Calculations on CGaGeV (space group P3m1) (at 1.5 GPa) with GGA-PBEsol yield a density of 5.580 g/cm³ and a mean distance to the nearest neighbour of 2.097 Å.